{"compound": "PtAuAg2", "space_group": "R-3m", "method": "DFT-r2SCAN", "calculated energy band gap [eV]": 0.00}
{"compound": "rhombohedral Li2BaMg2Si2", "space_group": "R-3m, no. 166", "system": "Au substitutional on Li, substituted fraction x = 1/14", "method": "DFT-r2SCAN", "unit cell dimension a [Å]": 4.558, "lattice constant c [Å]": 26.21, "average of the 6 shortest interatomic distances from the doping site [Å]": 2.721, "per-atom volume change ΔV/V0 [%]": -0.344}